## SrMn3O4 [I-42m]
r2SCAN+U results
density: 4.74 g/cm³
energy above competing phases: 67 meV/atom

## OsSi2P4 [Cmc21]
r²SCAN results
formation energy: -0.3 eV/atom